DFT results

Formula; Symmetry; Case; Functional; Remark; Result
CsCl-type AlNi; -; +6.75% shear strain between [001] and [110]; EAM (force field); -; "strain energy E_s 19.74 meV/atom; shear stress 8.242 GPa"
Sr2MnSnO6; I4/m; -2.4% biaxial strain in the (001) plane; hybrid DFT (HSE06); without LO-TO splitting; highest-frequency Γ mode without LO–TO splitting 833 cm⁻¹
Sc2CuAl3 intermetallic; Cm; on the lattice of Y2CuAl3; hybrid DFT (HSE06); -; density of states within about 0.2 eV of the Fermi energy 0.574 states/eV per atom
N3SO2F; Cc; -; r2SCAN+D3(BJ); doubtful: two programs disagree under rVV10; V/N 13.9 Å³/atom